Crystal & Space group & Functional & Remark & E$_{form}$ [eV/atom] \\
\hline
Mg3Cd2HgTe6 & P3m1 & DFT (LDA) & doubtful: it includes the strain energy of another functional's geometry & -0.55 \\